| Compound | Theory | d(Ca-O), centre to ligand [Å] | Intrinsic atomic orbital charge on the central Ca [e] | Q<sub>Bader</sub> of the central Ca [e] |
|---|---|---|---|---|
| gaseous Ca(OiPr)2 | PBE0-D3(BJ) | 2.025 | 1.90 | 1.63 |